Computed values

rev-vdW-DF2 gives the band of the O-H stretch of weakly hydrogen-bonded OH bonded to Si (one mode per cell) at the reacting site after the step O-SiMe3* + Sn(NMe2)4 → O-Sn(NMe2)3* + SiMe3(NMe2) (earlier: SiMe3(NMe2) binds at O-H and loses NMe2 as HNMe2) on α-cristobalite SiO₂(101) with a single-silanol density of 4.9 nm⁻² (cell area 1.6 nm²) (remark: the product may have lower forms) an average length of the stretching bonds of 0.980 Å.
DFT (PBEsol) gives the band of the Mo-O stretch of O bonded to Mo (one mode per cell) at the reacting site after the step O-H* + MoF6 → O-MoF5* + HF on hydroxylated monoclinic HfO2(-111), with 2.3 terminal OH and 2.3 bridging OH per nm² (1.3 nm² cell) (remark: other bonds also changed, which the equation doesn't show; the product may have lower forms) an average length of the stretching bonds of 1.683 Å.
DFT (PBEsol) predicts that the band of the antisymmetric C-H stretch of CH3 bonded to Pt (6 modes per cell) at the reacting site after the step Pt(MeCp)Me3 → C9H15Pt* + H* (Pt(MeCp)Me3 dissociates at a C-H bond of the ring's methyl) on Ru(0001) with no preadsorbed species (cell area 1.0 nm²) (remark: the product may have lower forms) has an average length of the stretching bonds of 1.102 Å.
r2SCAN+rVV10 predicts that the band of the Co-Mo stretch of Mo bonded to two Cl, four Co and O (mixed with the motion of the slab's own bonds; symmetric Co-O stretch of O bonded to two Co and Mo; one mode per cell) at the reacting site after the step MoO2Cl2 → MoOCl2* + O* on Co(0001) with no preadsorbed species (cell area 0.8 nm²) (remark: the product may have lower forms) has an average length of the stretching bonds of 2.243 Å and a k∥ (Cartesian, interatomic, along the bond) of 8.2 eV/Å².
rev-vdW-DF2 gives the band of the Al-O stretch of OH bonded to two Al (mixed with the bend of OH bonded to two Al; 2 modes per cell) at the reacting site after the step Ru(dmbd)(CO)3 → Ru(dmbd)(CO)2* + CO (dmbd = 2,3-dimethylbutadiene) on hydroxylated α-Al2O3(0001), with 15.3 bridging OH per nm² (1.4 nm² cell) (remark: the product may have lower forms) an average length of the stretching bonds of 1.827 Å.
DFT (PBEsol) predicts that the band of the symmetric Ge-Cl stretch of Cl bonded to Ge (mixed with the Ge-Si stretch of Si bonded to Ge and three Si; motion of the slab's own bonds; one mode per cell) at the reacting site after the step GeCl4(g) → GeCl3* + Cl* (at two bonded surface atoms (bare Si and bare Si)) on Si(110) surface with all other sites capped by H (cell area 1.3 nm²) (remark: the product may have lower forms) has an average length of the stretching bonds of 2.164 Å.
DFT (PBEsol) predicts that the band of the less bonded N-H stretch of hydrogen-bonded NH2 bonded to Hf and Si (one mode per cell) at the reacting site before the step N-H* + N-HfCl3* → (N)2HfCl2* + HCl (earlier: HfCl4 binds at N-H and loses Cl as HCl) on β-Si3N4(0001) with 6.0 NH2 and 6.0 NH per nm² (1.5 nm² cell) has an average length of the stretching bonds of 1.029 Å.
r2SCAN+rVV10 gives the band of the antisymmetric Hf-N stretch of NH2 bonded to Hf (2 modes per cell) at the reacting site before the step N-H* + N-Hf(NH2)3* → (N)2Hf(NH2)2* + NH3 (earlier: HfCl4 binds at N-H and loses Cl as HCl, then NH3 replaces the grafted group's Cl with NH2, releasing HCl (three times)) on NH₂/H-terminated AlN(10-10) (one NH₂ on each surface Al, one H on each surface N) (cell area 0.9 nm²) an average length of the stretching bonds of 2.082 Å and a k∥ (Cartesian, interatomic, along the bond) of 14.6 eV/Å².
rev-vdW-DF2 predicts that the band of the antisymmetric C-H stretch of CH3 bonded to Al (2 modes per cell) at the reacting site after the step SiMe3* → SiMe2* + Me* (earlier: SiMe3(NMe2) dissociates at its bond to NMe2) on Al(111) with no preadsorbed species (cell area 1.1 nm²) (remark: the product may have lower forms) has an average length of the stretching bonds of 1.105 Å.
rev-vdW-DF2 gives the band of the O-H stretch of weakly hydrogen-bonded OH bonded to Ga (one mode per cell) at the reacting site before the step O-H* + MoO2Cl2 → O-MoO2Cl* + HCl on amorphous InGaZnO₄ with a surface OH density of 6.9 nm⁻² (cell area 1.2 nm²) (remark: one small patch, and a learned potential made the glass) an average length of the stretching bonds of 0.974 Å.